V_O near the amorphous-Al₂O₃/ZnO(112̄0) interface, 5.6 Å inside the ZnO layer from interface no. 2, 4-fold Zn coordination; HISS (remark: one site in one model; shallow levels aren't counted); stable charge state q at EF = EV (ZnO) 2 e; most stable defect charge when the Fermi energy is at the bottom of the ZnO conduction band 0.00 e